* O vacancy with added F near the interface of SiO2 on Si0.75Ge0.25(001) strained to Si, in the amorphous SiO2, 1.8 Å away from interface 1: r²SCAN (remark: one site in one model; not checked against measurements) binding energy (positive if bound) relative to interstitial F 5.3 Å into the amorphous SiO2 (Fermi level at mid-gap of Si0.75Ge0.25) 1.02 eV, binding energy (positive if bound) relative to interstitial F 5.3 Å into the amorphous SiO2 (Fermi level at the CBM of Si0.75Ge0.25) 0.78 eV